Simulation summary

Os4Cd3Si3 in C2/m, #12 by PET-MAD-S 1.6 (machine-learned potential) -> lowest optical phonon at the zone centre (negative if imaginary) 64.17 cm⁻¹
Si3GeCSn in Cm by rev-vdW-DF2 (remark: doubtful: the cell and its end members may not have kept one structure) -> energy of mixing from Si3Ge2Sn and Si3C2Sn in the Cm structure 60.36 meV/atom
CdZn3O4 in Cm, #8 by PBE (remark: doubtful: it includes the strain energy of another functional's geometry) -> energy of formation -1.31 eV/atom
ZrTi3Si4 in Pm, #6, neutral boron interstitial defect (B_i), simulation box of 32 atoms by r2SCAN (remark: doubtful: the average over energy may be far from the value at the Fermi level itself, and can even change the other way) -> density of states within about 0.4 eV of the Fermi level 0.379 states/eV per atom